Within optB88-vdW//rev-vdW-DF2, Ti(CH3)Cl adsorbed on C54-TiSi2(111) with Si termination (remark: the same calculation in rev-vdW-DF2 missed its lab check) is found to have a formation energy (against Ti(s), CH4(g), HCl(g) and H2(g)) of -1.81 eV.

Within optB88-vdW on rev-vdW-DF2 geometries, an ordered monolayer of the phosphonic acid C6H7O3P (R-PO(OH)2 → RPO3H* + H*, R = phenyl, H* on a surface anion) on pristine m-HfO2(-111) (remark: this kind of calculation missed its lab check; at one density or more, a proton has passed between the heads, so the equation gives their average form; at one density or more, protons moved, so the layer isn't quite the equation's product) is found to have a packing density with the lowest energy per molecule (out of 2.29 and 4.58) of 2.29 molecules/nm².

MoOBr3 adsorbed on tetragonal MoSi2(110) with mixed Mo/Si termination was studied in detailed balance with unit sticking on optB88-vdW//rev-vdW-DF2 (remark: the same calculation in rev-vdW-DF2 missed its lab check on binding energies), where its log10 of the desorption rate constant in s⁻¹ (200 °C) equals -31.9, its log10 of the desorption rate constant in s⁻¹ (300 °C) equals -23.0 and its log10 of the desorption rate constant in s⁻¹ (400 °C) equals -16.7.

Within LC-ωPBE-D3(BJ)/SMD//B3LYP-D4, the aqueous Ge(OH)3-OSiH3 + NH3 reaction (Ge–O cleavage, SiGe oxide cluster model) (3 further explicit waters, etchant at 1 mol/L, associative path) (remark: this method missed its lab check; in ωB97M-V/SMD it lies below a neighboring minimum, so is no barrier from that side) is found to have a Gibbs energy of the fourth transition state relative to the separated reactants (Ge-O breaks, 25 °C) of 52.2 kJ/mol.

Within transition-state theory with Eckart tunneling on ωB97M-V//ωB97X-D3(BJ), the protolytic ligand substitution of WF6(g) with CH3CH(CH3)OH(g) that produces W(CH3CH(CH3)O)F5(g) and releases HF(g) (remark: this method missed its lab check on rates) is found to have a log10 of the reaction probability per collision (100 °C, high-pressure limit) of -12.5, a log10 of the reaction probability per collision (200 °C, high-pressure limit) of -11.1, a log10 of the reaction probability per collision (300 °C, high-pressure limit) of -10.2 and a log10 of the reaction probability per collision (400 °C, high-pressure limit) of -9.5.

Within HSE06 on r²SCAN geometries, a Zn atom (bonded to 5 O; 2.58 Å from the defect) at interstitial H (charge -1; as H on metal; nearest metals Zn at 1.7 Å, In at 1.8 Å, Zn at 2.6 Å, Zn at 3.1 Å and Ga at 3.2 Å) in In-Ga-Zn oxide (amorphous, 5:1:3 metal atomic ratio) (remark: such values missed their lab check; a learned potential made the glass; usually not the lowest form at this charge) is found to have a quadrupole coupling C_Q of ⁶⁷Zn of 19.7 MHz.

Within r2SCAN, interstitial Fe in 4H-SiC [P63mc] (in the lowest form on its migration path) (remark: a rival form or path lies close; the supercell may bias an open shell's anisotropy; not checked against measurements) is found to have a lowest principal value of the elastic dipole (positive if it expands the crystal) (charge +2, Fermi level at the valence band top) of -1.1 eV, a middle principal value of the elastic dipole (positive if it expands the crystal) (charge +2, Fermi level at the valence band top) of 12.3 eV and a highest principal value of the elastic dipole (positive if it expands the crystal) (charge +2, Fermi level at the valence band top) of 12.3 eV.

Within HSE06 on r²SCAN+rVV10 geometries, tetragonal ZrO2 (P42/nmc) whose cation sites are 12.5% Gd and 6.25% Si and whose O sites are 3.12% vacant for charge compensation (stress-free, one quasi-random Zr26Gd4Si2O62 cell) (remark: the same calculation in r2SCAN+rVV10 missed its lab check; the polar phase is strongly distorted; the tetragonal cell is distorted, and is tetragonal only on average) is found to have an energy relative to the polar Pca21 phase of -58.4 meV per formula unit.